antipolar Pbca phase of HfO2 with 3.12% cation-site Gd and 1.56% anion-site F substitution, stress-free, Hf31GdO63F SQS supercell, one configuration
functional: r²SCAN
remark: not checked against measurements
energy above the polar orthorhombic phase (Pca2_1): -14.3 meV per formula unit

reaction Ru(dmpd)2* + O* → Ru(CH3C(CH)CHC(CH2)CH3)(dmpd)* + OH* on Ru(10-15), dmpd: 2,4-dimethylpentadienyl
functional: RPBE//rev-vdW-DF2
remark: a much lower path may exist
reaction barrier referenced to the separately adsorbed reactants: 1.57 eV

gaseous Fe(CO)4(SMe2), name: tetracarbonyl(dimethyl sulfide)iron
functional: binary-encounter-Bethe (BEB) theory on Hartree-Fock orbitals with an ωB97M-V threshold
remark: not checked against measurements; its ionization threshold is unsure; Hartree-Fock's electronic state may differ from DFT's
k_iz (Maxwellian, T_e = 2 eV): 5.2e-16 m³/s
k_iz (Maxwellian, T_e = 3 eV): 3.3e-15 m³/s
k_iz (Maxwellian, T_e = 5 eV): 2e-14 m³/s
k_iz (Maxwellian, T_e = 10 eV): 1.2e-13 m³/s

Si(001)-(2×1)-H surface with the in-plane lattice strained −3.0% from its unstrained value, reaction Ge2H6(g) + H* → GeH3* + GeH4(g) (exchange with a surface group; the two bonds swap partners) at a surface Si atom, 2.22 nm² supercell
functional: transition-state theory on ωB97M-V//r2SCAN+rVV10
remark: not checked against measurements; a lower path may exist
log10 of the surface reaction rate constant in s⁻¹, starting from the adsorbed state, at 800 °C: -1.1
log10 of the surface reaction rate constant in s⁻¹, starting from the adsorbed state, at 1000 °C: 1.2

intermediate in the aqueous oxidation of the Si-Si bond of SiH(OSiH3)(SiH3)-SiH3 (a cluster model of silicon's native oxide) by H2O2, 3 further explicit waters, etchant at 1 mol/L, multistep oxidation; at this point: adduct
functional: B3LYP-D4/C-PCM
Si–Si_LG distance (LG: leaving group): 2.360 Å

the gas-phase dissociative electron attachment e⁻ + WF4(NH2) → WF4 + NH2⁻
functional: PBE0-D3(BJ)//ωB97X-D3(BJ)
remark: not checked against measurements
thermochemical threshold at 0 K: 3.17 eV

substitutional CH2 on the Se site in a freestanding 2H-WSe2 monolayer
functional: r2SCAN+rVV10
remark: a lower bound, as the guest's own compounds aren't counted; not checked against measurements
E_form (neutral), W-rich, C from graphite and H from H2(g): 0.93 eV
E_form (neutral), Se-rich, C from graphite and H from H2(g): 1.74 eV

densified vitreous SiO2, one Xe atom, at the minimum-energy site of one simulation cell, centre 2.68 Å from the closest atom of the guest-free glass, closest contact Xe···O = 3.12 Å
functional: rev-vdW-DF2 on r2SCAN+rVV10 geometries
remark: not checked against measurements; the glass is a bond-switching model
solution energy (relative to the free gas, negative if bound): 0.41 eV

organosilicate glass (SiCOH) with CH2 as a quarter of its bridges (modelled as Si32C16O48H32), reaction Si-O + H2O → Si-OH + H-O of one molecule with one Si-O bond, at one 1.62 Å bond picked for a low product, with the attacked Si bonded to 4 O, and the leaving O to 2 Si at an angle of 162° to the bond
functional: r2SCAN+rVV10
remark: this method missed its lab check on reaction energies; the glass is a bond-switching model
reaction energy relative to the gas-phase molecule and the pristine glass (negative = exothermic): -0.44 eV

*C2H4 + *O → *CH2CH + *OH on Rh(111)
functional: rev-vdW-DF2
remark: this method missed its lab check
reaction barrier referenced to the separately adsorbed reactants: 1.38 eV

bare Cu(111) versus amorphous HfO2 with 6.7 OH per nm², initial uptake of HfCl4 after the inhibitor trimethoxy(propyl)silane (100 Pa; a layer with a one-molecule gap in each cell wherever it stays), precursor at 10 Pa
functional: transition-state theory on optB88-vdW//r2SCAN+rVV10 (no better than guessing on published processes)
remark: r2SCAN+rVV10 missed its lab check on sticking probabilities; first steps on ideal surfaces, not a film's selectivity; one patch of a glass that a learned potential made; the limits are for a further step that takes 1 s or no time; this approach missed its lab check on selectivity
lower limit of log10 of the uptake-rate ratio Cu(111)/HfO2 at 150 °C: -8.1
upper bound of log_10(r_Cu(111)/r_HfO2), r = uptake rate, at 150 °C: 0.0

bare Mo(110), C atom (bonded to 3 H and C) of intact adsorbed EtCOOH, coverage 0.89 per nm²
functional: RPBE ΔSCF on r2SCAN+rVV10 geometries
remark: not checked against measurements
C 1s XPS chemical shift from C bound to 3 H and one C in gas-phase CH3CH2COOH, with the work function of the surface before adsorption added: -1.67 eV

gas-phase dissociative ionization e⁻ + HfPh(OMe)3 → HfPh(OMe)2⁺ (rearranged) + OCH3 + 2 e⁻
functional: ωB97M-V//ωB97X-D3(BJ)
remark: not checked against measurements
thermochemical threshold at 0 K: 10.96 eV

P solute atom at the Σ3 (111) symmetric tilt grain boundary about [1-10] in fcc Cu, 1 solute atom per 0.66 nm²
functional: r²SCAN
remark: not checked against measurements
segregation energy to the free surface, referenced to a substitutional solute in bulk Cu, most favourable site on either fracture surface (negative favours segregation): -1.04 eV

amorphous-phase InGaZnO4, In atom (bonded to 5 O; to 6 O without the defect; 2.09 Å from the defect) at an O vacancy (charge 0; the missing O was bonded to 3 In and 1 Ga; nearest metals In at 1.5 Å, In at 2.1 Å, Ga at 2.5 Å, In at 2.8 Å and Ga at 3.5 Å)
functional: r²SCAN
remark: such values missed their lab check, which had only other elements; a learned potential made the glass
QCC C_Q for In-115: 184 MHz
EFG tensor asymmetry: 0.69

amorphous Si2N2O substrate exposing 1.7 NH2, 3.4 OH and 3.4 NH sites per square nanometer, SiCl4 adsorbed, surface cell area 1.18 nm²
functional: transition-state theory on r2SCAN+rVV10
remark: not checked against measurements; one patch of a glass that a learned potential made; the slab has a lower form
molecular desorption activation energy from the local Arrhenius slope at 250 °C: 0.33 eV
log10 of the attempt frequency for molecular desorption in s⁻¹ at 250 °C: 15.6
log10 k_des (k_des in s⁻¹) for desorption of the intact molecule at 150 °C: 11.7
log10 k_des (k_des in s⁻¹) for desorption of the intact molecule at 250 °C: 12.4
log10 k_des (k_des in s⁻¹) for desorption of the intact molecule at 350 °C: 12.9